Computed values

[r2SCAN] orthorhombic Zn4SeS3 (Pmn2_1) (remark: without LO-TO splitting): highest optical phonon frequency at Γ = 330 cm-1
[isotropic Eliashberg theory in PBEsol] hexagonal hafnium gallium carbide (Hf2GaC) (P6_3/mmc): isotropic Eliashberg Tc = 0.0 K
[HSE06] orthorhombic thallium copper hafnium sulfide (TlCuHfS3) (Cmcm): theoretical band gap = 1.75 eV
[r2SCAN+rVV10] AgCd2GaS4 (Pmn21), (010) surface: specific surface energy = 0.52 J/m2
[r2SCAN] cubic strontium sulfide(221) surface (Pm-3m): specific surface energy = 0.57 J/m2
[r2SCAN] PtAg2 (Immm): formation enthalpy = -0.01 eV/atom
[r2SCAN] Y2Zr2N3 (R-3m), (0001) surface: specific surface energy = 1.66 J/m2
[isotropic Eliashberg theory in r2SCAN] tetragonal Ti-Be compound Ti5Be3 (P4/mmm): superconducting critical temperature Tc (isotropic Migdal–Eliashberg, r2SCAN, with any spin–orbit coupling correction) = 0.8 K
[r2SCAN+rVV10] bcc SF6 (Im-3m), (411) surface (remark: perhaps lowered by a distortion): specific surface energy = 0.05 J/m2
[at 0 K, r2SCAN] Rb6Si10O23 (Amm2): maximum clamped Pockels coefficient r^S = 1.65 pm/V, max. n³r^S/ε (ε parallel to the field) = 0.95 pm/V, maximum clamped electro-optic figure of merit n³r = 6.03 pm/V
[r2SCAN+rVV10] rhombohedral Sn4GeTe4Se(11-20) surface (R3m): specific surface energy = 0.41 J/m2
[r2SCAN] rhombohedral RuMgLaBaO6 (R3): total magnetic moment per atom = 0.00 μB/atom
[G0W0 from r2SCAN] hexagonal lead tantalum sulfide (PbTa3S6) (P6_3/mcm): quasiparticle band narrowing at the Fermi energy (G₀W₀ on top of r²SCAN) = -4 %, occupied quasiparticle bandwidth from one-shot GW on r2SCAN = 7.06 eV, quasiparticle renormalization factor Z at EF from G₀W₀ on top of r²SCAN = 0.66
[r2SCAN] monoclinic indium tantalum oxide (InTa3O9) (P2_1/m), (001) face: specific surface energy = 1.12 J/m2
[r2SCAN] PdGeF6 (R-3): bulk modulus B = 36 GPa
[r2SCAN] rhombohedral samarium silver oxide (SmAgO2) (R-3m): LTC in the direction of easiest heat flow at 300 K from the phonon Boltzmann equation at the r2SCAN level = 8.36 W/mK
[fully quasi-harmonic phonons in HSE06 (with r2SCAN's k-mesh correction)] Y2AlTe (Cmcm): mean linear thermal expansivity at T = 300 K from fully quasi-harmonic HSE06 phonons = 11.5 10⁻⁶/K
[PBEsol] Ti3Ni13 (P4/mmm): elastic shear modulus = 104 GPa, Young's modulus = 269 GPa
[strained cells' levels (r2SCAN, without spin-orbit coupling)] orthorhombic potassium copper zirconium sulfide (KCuZrS3) (Cmcm): deformation potential E_def of the valence band = 2.4 eV
[r2SCAN] double perovskite WCdSr2O6(10-1) surface (P2_1/c) (remark: perhaps lowered by a distortion): specific surface energy = 1.04 J/m2
[Ziman's formula (on r2SCAN's electron-phonon coupling, with PBEsol's spin-orbit correction)] orthorhombic Lu-Pd-Ga compound LuPdGa (Pnma): temperature coefficient of the phonon-limited resistivity at 300 K (r2SCAN, with any spin-orbit correction) = 0.345 % per K
[r2SCAN+rVV10] tetragonal barium tin sulfide (Ba4SnS5) (I4): mass per unit volume = 4.39 g/cc, energy relative to competing phases = 41 meV atom⁻¹, cohesive energy (E_coh) = 4.82 eV/atom
[r2SCAN+rVV10] orthorhombic NbI2Br2(011) surface (Immm): ionization potential = 6.25 eV
[G0W0 from r2SCAN (with r2SCAN's spin-orbit coupling added)] Ag2ZnSiSe4 (I-4): theoretical direct bandgap Eg,dir (G0W0 with SOC) = 2.05 eV, theoretical energy difference between the lowest direct and fundamental quasiparticle gaps (G₀W₀ including spin–orbit coupling) = 0.00 eV